Compound, Case, Theory, Remark, Result
the reaction MoOF4* → MoOF3* + F* on Mo(110) precovered with 10.7 F per nm², 1.12 nm² cell, RPBE//rev-vdW-DF2, "the layer rearranges into a higher form than its reference, and a lower one may exist; an adsorbed state may be short-lived; the layer has a lower arrangement that the search missed", activation energy from the adsorbed reactant 0.16 eV
dissociation of adsorbed CH3OH into adsorbed CH3O and H on PF3-precovered Ru(0001) (2.9 PF3 per nm²), cell cross-section 1.02 nm^2, RPBE//rev-vdW-DF2, -, "activation energy from the adsorbed reactant 1.05 eV; reverse Ea relative to isolated adsorbed products 1.37 eV; transition-state destabilization relative to the clean surface, both energies referenced to the gas (positive = less stable) 0.13 eV"
reaction Ni(NO)* → Ni* + NO* on Ni/Si-terminated NiSi(010) (axes b < a < c), -, optB88-vdW//rev-vdW-DF2, the same calculation in rev-vdW-DF2 missed its lab check, activation energy from the adsorbed reactant 0.45 eV
H2* → 2 H* on the Al-terminated (10-11) surface of Ni2Al3, -, RPBE//rev-vdW-DF2, -, activation energy from the adsorbed reactant 0.32 eV; apparent activation energy relative to the gas-phase reactant 0.33 eV
cyclo[CCHCHCHCH](a) → CHCHCHCCH(a) step on a CoSi2(110) slab with mixed Co–Si termination, -, r2SCAN+rVV10//rev-vdW-DF2, the same calculation in rev-vdW-DF2 missed its lab check; the saddle is mainly another motion than the bond's breaking, activation energy from the adsorbed reactant 1.10 eV
the reaction SiICH3* → CH3* + SiI* on Si-terminated Mo5Si3(110), -, rev-vdW-DF2, this method missed its lab check, activation energy from the adsorbed reactant 1.55 eV
the reaction Al(C2H5)F2* → AlF2* + C2H5* on Al/Ru-terminated RuAl(110), -, optB88-vdW//rev-vdW-DF2, the same calculation in rev-vdW-DF2 missed its lab check, activation energy from the adsorbed reactant 0.03 eV; apparent activation energy relative to the gas-phase reactant -1.76 eV
surface reaction CH3CH2I* → CH2CH2I* + H* over Rh(111) in the presence of 1.9 adsorbed acac groups per nm², "1.57 nm² cell, acac: acetylacetonate", rev-vdW-DF2, this method missed its lab check on clean surfaces' barriers, activation energy from the adsorbed reactant 0.90 eV
reaction Ni(iPr-dad)2* → Ni(iPr-dad)* + iPr-dad* on Al/Ni-terminated NiAl(110) precovered with 21.9 Ni per nm², "1.64 nm² cell, iPr-dad: 1,4-diisopropyl-1,4-diazabutadiene", optB88-vdW//rev-vdW-DF2, "the same calculation in rev-vdW-DF2 missed its lab check on clean surfaces' barriers; the barrier may be far too high, as the path may not begin at the reactant's lowest pose; the program warned about an electronic state; DFT didn't follow the whole path", activation energy from the adsorbed reactant 0.75 eV; apparent activation energy relative to the gas-phase reactant -2.17 eV
*Hf(NH)Br3 → *HfNBr3 + *H on the Hf/N-terminated HfN(100) facet, -, r2SCAN+rVV10//rev-vdW-DF2, the same calculation in rev-vdW-DF2 missed its lab check, activation energy from the adsorbed reactant 1.81 eV
the reaction TaBr5* → TaBr4* + Br* on Si-terminated TaSi2(10-12) precovered with 6.5 CH3 per nm², 1.53 nm² cell, rev-vdW-DF2, "this method missed its lab check on clean surfaces' barriers; the surface itself rearranges; the saddle has no imaginary mode on a rigid slab; the layer rearranges into a higher form than its reference, and a lower one may exist; getting through the layer probably has a higher barrier", activation energy from the adsorbed reactant 0.41 eV
surface reaction Ni(CH2CHCH2)2* → Ni(CH2CHCH2)(CH2CCH2)* + H* on nickel-terminated δ-Ni2Si(100) (axes b < a < c) precovered with 13.4 silicon atoms/nm², cell cross-section 1.05 nm^2, r2SCAN+rVV10//rev-vdW-DF2, "the same calculation in rev-vdW-DF2 missed its lab check on clean surfaces' barriers; the surface itself rearranges; the barrier may be far too high, as the path may not begin at the reactant's lowest pose; DFT didn't follow the whole path", activation energy from the adsorbed reactant 1.93 eV
reaction Cu(P(CH3)3)(acac)* → Cu(acac)* + P(CH3)3* on Al-terminated θ-CuAl2(001) precovered with 16.4 H per nm², "1.83 nm² cell, acac: acetylacetonate", r2SCAN+rVV10//rev-vdW-DF2, "the same calculation in rev-vdW-DF2 missed its lab check on clean surfaces' barriers; the surface itself rearranges; a bond is so stretched that an adsorbate may be little more than its pieces; the layer rearranges into a higher form than its reference, and a lower one may exist; an adsorbed state may be short-lived; it may split as it lands; the saddle has no imaginary mode on a rigid slab; may include a further rebuilding of the surface", activation energy from the adsorbed reactant 1.05 eV
the reaction cyclo[CH2CH2CH2CHCHCH]* → chd* + H* on Si/Ti-terminated Ti5Si3(0001), "chd: 1,3-cyclohexadiene", RPBE//rev-vdW-DF2, the program warned about an electronic state, activation energy from the adsorbed reactant 0.89 eV
"H transfer to the surface, BH2OC(CF3)(CHC(CF3)(O))* → BHOC(CF3)(CHC(CF3)(O))* + H*, on Ir(100)", -, RPBE//rev-vdW-DF2, "a lower, chelated state may have been missed; the reactant is unbound in this method, so this means little", activation energy from the adsorbed reactant 0.02 eV
reaction AlH3(N(CH3)3)* → AlH3* + N(CH3)3* on Al/Sc-terminated Al3Sc(111) precovered with 2.5 acac per nm², "2.03 nm² cell, acac: acetylacetonate", rev-vdW-DF2, "this method missed its lab check on clean surfaces' barriers; it may split as it lands; the barrier may be too high, as the path starts above the reactants' lowest state", activation energy from the adsorbed reactant 1.34 eV
Mo(CO)6* → Mo(CO)5* + CO* step on Si-terminated tetragonal-phase MoSi2(112) at an H pre-coverage of 4.8 nm⁻², cell cross-section 1.65 nm^2, rev-vdW-DF2, this method missed its lab check on clean surfaces' barriers, activation energy from the adsorbed reactant 0.65 eV
reaction Al(N(CH3)2)Cl* → Al(N(CH3)2)* + Cl* on Al/Cu-terminated η2-CuAl(001) (axes b < c < a), -, RPBE//rev-vdW-DF2, -, activation energy from the adsorbed reactant 0.76 eV
reaction Sc(MeCp)* → Sc(cyclo[C(CH2)CHCHCHCH])* + H* on Sc/Si-terminated ScSi(010) (axes c < a < b), -, rev-vdW-DF2, "this method missed its lab check; the barrier may be too low, as DFT didn't follow the whole path", activation energy from the adsorbed reactant 0.46 eV
reaction CH2CC* → CHCC* + H* on Al-terminated D023-ZrAl3(110), -, rev-vdW-DF2, this method missed its lab check, activation energy from the adsorbed reactant 1.28 eV